First-principles data

1. HfNbTi<sub>3</sub>C<sub>5</sub> in No. 160, point defect W<sub>Ti</sub> (site 3 of 3), 1-in-12 replacement: PET-OMat-S (machine-learned potential) ΔE<sub>sub</sub> 1.34 eV